## Ag2CO3 (space group P21/m), -1.6% uniaxial strain along [010]
GW (G₀W₀@PBE) results
theoretical lowest direct band-gap energy E_dir: 2.535 eV